the reaction Ir(EtCp)(cod)(g) + Al(C2H5)3(g) → IrAl(s) + cyclo[C(CCH2)CHCHCHCH](g) + 7 C2H4(g) + H2(g) (cod: 1,5-cyclooctadiene) was studied in r2SCAN+rVV10//rev-vdW-DF2 (remark: this method missed its lab check, putting depositions too far uphill), where its E_elec(products) − E_elec(reactants) equals 5.53 eV, its ΔG at 200 °C with each gas at 1 bar equals -0.50 eV, its ΔG at 300 °C with each gas at 1 bar equals -1.61 eV and its ΔG at 400 °C with each gas at 1 bar equals -2.70 eV.

the reactant complex of the gas-phase reaction HfCpCl3 + HOSiH2OSiH2OH → Hf(OSiH2OSiH2OH)Cl3 + CpH (singlet; path: direct proton transfer from the second OH; second reactant: a molecular model of a pair of neighbouring silanols; surface modeled: silica) was studied in ωB97X-D3(BJ), where its Mayer bond order for the hydrogen–carbon bond established in the course of the reaction equals 0.00, its H–O distance (bond formed in the reaction) equals 3.25 Å and its Mayer bond order for the hydrogen–oxygen bond established in the course of the reaction equals 0.00.